DFT results

r2SCAN run on Nb3Se2S4 in P42/n, no. 86 finished: magnetic moment per atom = 0.0 Bohr magnetons per atom
HSE06 run on beta-Sr2SiO4 in P21/c, no. 14 finished: magnetic moment per atom = 0.0 Bohr magnetons per atom
r2SCAN run on Fe6GaSb3 in P63/m, no. 176 finished: magnetic moment per atom = 1.6 Bohr magnetons per atom
r2SCAN+rVV10 run on InTh3Te2 in Cmcm, no. 63 finished: magnetic moment per atom = 0.0 Bohr magnetons per atom
r2SCAN+rVV10 run on Li7TaO6 in P-1, no. 2 finished: magnetic moment per atom = 0.0 Bohr magnetons per atom
r2SCAN run on BaPdSe in I4/mmm, no. 139 finished: magnetic moment per atom = 0.0 Bohr magnetons per atom
r2SCAN run on MoO2 in P21, no. 4 finished: magnetic moment per atom = 0.0 Bohr magnetons per atom
r2SCAN run on Ti10O19 in P-1, no. 2 finished: magnetic moment per atom = 0.0 Bohr magnetons per atom
r2SCAN+rVV10 run on TaNi2Se3 in P21/m, no. 11 (remark: the magnetic order is undecided) finished: magnetic moment per atom = 0.0 Bohr magnetons per atom
r2SCAN run on CaNi3Rh2 in P6/mmm finished: magnetic moment per atom = 0.6 Bohr magnetons per atom
r2SCAN+rVV10 run on Mg2GeTe2Se2 in C2 finished: magnetic moment per atom = 0.0 Bohr magnetons per atom
r2SCAN+U run on Pb2HfO4 in R-3m, no. 166 finished: magnetic moment per atom = 0.0 Bohr magnetons per atom
r2SCAN+U run on La12Ni8O27 in Cm, no. 8 finished: magnetic moment per atom = 0.0 Bohr magnetons per atom
r2SCAN run on Zr3TlC2S2 in R-3m finished: magnetic moment per atom = 0.0 Bohr magnetons per atom
r2SCAN run on Sn2Nb2O7 in Iba2, no. 45 finished: magnetic moment per atom = 0.0 Bohr magnetons per atom
rev-vdW-DF2 run on TaNb6PdSe in P4/nmm finished: magnetic moment per atom = 0.0 Bohr magnetons per atom
HSE06 run on Li2CuPO4 in Pmn21, no. 31 finished: magnetic moment per atom = 0.0 Bohr magnetons per atom
HSE06 run on Cs2GeO3 in Cmcm, no. 63 finished: magnetic moment per atom = 0.0 Bohr magnetons per atom
r2SCAN run on CaB5C2N2H3 in Cmc21, no. 36 finished: magnetic moment per atom = 0.0 Bohr magnetons per atom
r2SCAN+rVV10 run on Tl4Ta3WO12 in R-3m, no. 166 finished: magnetic moment per atom = 0.0 Bohr magnetons per atom
r2SCAN run on PdPt2As in Cmcm, no. 63 finished: magnetic moment per atom = 0.0 Bohr magnetons per atom
r2SCAN run on Ca3SnSe4 in P2/c, no. 13 finished: magnetic moment per atom = 0.0 Bohr magnetons per atom
r2SCAN run on HfRu8Si7 in Pm-3m, no. 221 finished: magnetic moment per atom = 0.0 Bohr magnetons per atom
r2SCAN+rVV10 run on In2Te5 in I4/m, no. 87 finished: magnetic moment per atom = 0.0 Bohr magnetons per atom